Calculations on As2O3 (R3m) with HSE06+D3 yield a mean electron mass of 0.40 electron masses.

With r²SCAN+rVV10, we obtain for Mo2VReS8 (Imm2) a mean electron mass of 0.73 electron masses.

Calculations on monoclinic Ag3HfF7 (silver hafnium fluoride) (Cm) (+1.2% uniaxial strain along [100]) with r2SCAN yield a mean electron mass of 0.65 electron masses.

Calculations on HfVO4 (C2/m) (+2.4% biaxial strain in the (001) plane, other dimensions held) with r2SCAN (remark: doubtful) yield a mean electron mass of 4.14 electron masses.

With HSE06+D3, we obtain for cubic Xe (Im-3m) a mean electron mass of 0.46 electron masses.

With MS1, we obtain for trigonal MgCdS2 (magnesium cadmium sulfide) (P3m1) (+2% biaxial strain in the (10-10) plane, other dimensions held) a mean electron mass of 0.22 electron masses.

Calculations on monoclinic C10H10At2N2Pd (C2/m) with HSE06 (remark: doubtful) yield a mean electron mass of 0.49 electron masses.

With r²SCAN+rVV10, we obtain for triclinic FeSeSN3Cl2 (P-1) (remark: doubtful) a mean electron mass of 1.67 electron masses.